Simulation summary

compound; space group; system; functional; remark; net p spin on the atom (in its PAW sphere) [electrons]
monoclinic HfO2; P21/c; N on O's site next to Ta on Hf's site, charge +1, spin 1/2, on the O site with 3 Hf at a mean 2.08 Å, about C1 symmetry, nucleus: O with 1 Ta at 2.17 Å and 3 Hf at 2.18 to 2.29 Å, 2.85 Å from the atom with the most spin; HSE06; this charge is never the stable one; 0.017